With LAK on r²SCAN geometries, we obtain for an In atom (neighbours O at 2.06, 2.11, 2.13, 2.13 and 2.15 Å; nearest metal Ga at 3.10 Å; 2.54 Å from the defect) at an O vacancy (charge +1; the missing O was bonded to 3 In and 1 Ga; nearest metals In at 2.0 Å, In at 2.3 Å, In at 2.5 Å, Ga at 2.7 Å and Zn at 3.5 Å) in amorphous InGaZnO4 of low density (4.75 g/cm³) (remark: not checked against measurements; a learned potential made the glass; the isotropic part lacks core polarization; this form is never the stable one in HSE06) an isotropic ¹¹⁵In hyperfine coupling of 35.9 MHz, a principal ¹¹⁵In hyperfine value (smallest in size) of 33.6 MHz, a principal ¹¹⁵In hyperfine value (middle in size) of 34.5 MHz and a principal ¹¹⁵In hyperfine value (largest in size) of 39.7 MHz.